SevenNet-l3i5 (machine-learned potential) predicts that tetragonal Ca$_{4}$CoCuAg$_{2}$N$_{2}$ (space group I4/mmm) (using the Sr$_{4}$CoCuAg$_{2}$N$_{2}$ cell parameters) (remark: without LO-TO splitting) has a highest optical phonon frequency at Γ of 653 cm^-1.
r2SCAN predicts that tetragonal BaEu$_{4}$Cd (space group P4/mmm) (using the BaEu$_{4}$Y cell parameters) (remark: doubtful: it relaxed to a cell whose proportions differ from the given one's by over 8%; without LO-TO splitting) has a highest optical phonon frequency at Γ of 87 cm^-1.
SevenNet-0 (machine-learned potential) gives rhombohedral BaPbO$_{3}$ (space group R3m) (remark: without LO-TO splitting) a highest optical phonon frequency at Γ of 488 cm^-1.
PET-OMat-S (machine-learned potential) predicts that rhombohedral BaPdInAl (space group R3m) (remark: without LO-TO splitting) has a highest optical phonon frequency at Γ of 257 cm^-1.
PBEsol predicts that tetragonal MoRhPt (space group I4mm) (remark: without LO-TO splitting) has a highest optical phonon frequency at Γ of 253 cm^-1.
HSE06 predicts that rhombohedral Ba$_{2}$Rh$_{2}$Zn (space group R$\bar{3}$m) (remark: without LO-TO splitting) has a highest optical phonon frequency at Γ of 215 cm^-1.
vdW-DF2 gives L10 NiFe (remark: without LO-TO splitting) a highest optical phonon frequency at Γ of 256 cm^-1.
r2SCAN predicts that Ag3PS4 (space group P-43m) (+1.5% biaxial strain in the (111) plane, other dimensions held) (remark: without LO-TO splitting) has a highest optical phonon frequency at Γ of 468 cm^-1.
PBEsol gives Tl3FBr2 (space group Immm) (remark: without LO-TO splitting) a highest optical phonon frequency at Γ of 149 cm^-1.
r2SCAN predicts that orthorhombic Sc$_{3}$As$_{2}$Se (space group Immm) (remark: without LO-TO splitting) has a highest optical phonon frequency at Γ of 254 cm^-1.
PET-OMAD-S (machine-learned potential) gives cubic Mg$_{3}$GaN (space group Pm$\bar{3}$m) (remark: without LO-TO splitting) a highest optical phonon frequency at Γ of 482 cm^-1.
r2SCAN predicts that tetragonal Ga$_{4}$PAs$_{2}$Sb (space group I$\bar{4}$) (-2% uniaxial strain parallel to [110]) (remark: without LO-TO splitting) has a highest optical phonon frequency at Γ of 346 cm^-1.
PBEsol predicts that trigonal SrLaAg$_{2}$Ga$_{2}$ (space group P$\bar{3}$m1) (remark: without LO-TO splitting) has a highest optical phonon frequency at Γ of 161 cm^-1.
PBEsol gives cubic Cr$_{7}$Ge (space group Pm$\bar{3}$) (+1% equibiaxial strain in (001), other strain components zero) (remark: without LO-TO splitting) a highest optical phonon frequency at Γ of 318 cm^-1.
r2SCAN predicts that rhombohedral TiTa$_{4}$ (space group R$\bar{3}$m) (ε$_{biax}$ = -3.6% in the (0001) plane) (remark: without LO-TO splitting) has a highest optical phonon frequency at Γ of 197 cm^-1.
PBEsol gives SrCaCu2Ga2 (space group P-3m1) (remark: without LO-TO splitting) a highest optical phonon frequency at Γ of 209 cm^-1.